According to HSE06@PBE, BaCaHf2O6 (I-42m) has a calculated smallest direct gap of 5.904 eV.